{"formula": "PtNiSi2", "sg": "Pmn21", "case": "(100) surface, 3.5 Å film", "xc": "r²SCAN", "nearest-neighbor distance averaged over all atoms [Å]": 2.223, "film thickness (nucleus to nucleus) [Å]": 1.698, "shortest interatomic contact [Å]": 2.177}
{"formula": "ZrN (zirconium mononitride)", "case": "thin film exposing the (10-10) face, about 8 Å thick, with Ti for the outermost Zr", "xc": "PBE", "nearest-neighbor distance averaged over all atoms [Å]": 2.204, "thickness t measured between outermost atomic centres [Å]": 6.532, "nearest-neighbor distance between a substituted site and the rest of the film [Å]": 2.130}
{"formula": "cubic Mg₃CdO₄", "sg": "P-43m", "xc": "PBEsol", "volume per atom [Å³/atom]": 12.9}
{"formula": "orthorhombic BiPO₄ (bismuth(III) phosphate)", "sg": "Cmcm", "case": "(100) surface plane, 10.5 Å film", "xc": "LDA", "valence band maximum below the vacuum level [eV]": 7.71}
{"formula": "β-indium monoselenide", "sg": "P6₃/mmc", "case": "2D sheet, 2 layers", "xc": "HSE06@PBE", "valence band maximum below the vacuum level [eV]": 6.03}
{"formula": "NbBi", "sg": "I41md", "case": "(110) surface, 8.2 Å film", "xc": "r²SCAN", "theoretical E_g [eV]": 0.00}
{"formula": "tetragonal BaSi₂ (barium disilicide)", "sg": "I4₁/amd", "xc": "revPBE", "density of states N(E) averaged over approximately E_F ± 0.2 eV [states/eV per atom]": 0.336}
{"formula": "hexagonal In₂SeS", "sg": "P-6m2", "xc": "revTPSS", "theoretical E_g [eV]": 0.69}
{"formula": "Mg₃CdI₈", "case": "2D sheet", "xc": "revTPSS", "electron affinity (EA) [eV]": 3.88}
{"formula": "rhombohedral graphite (C)", "sg": "R-3m", "case": "neutral C interstitial, 32-atom cell", "xc": "rev-vdW-DF2", "largest displacement of a host atom [Å]": 0.527}
{"formula": "Zr₃Si₂", "case": "thin film exposing the (100) face, about 11 Å thick, with As for the outermost Si", "xc": "PBE", "density of states N(E) averaged over approximately E_F ± 0.2 eV [states/eV per atom]": 1.002}
{"formula": "chalcopyrite Ga₂PAs", "sg": "I-42d", "xc": "PBEsol", "incompressibility [GPa]": 77}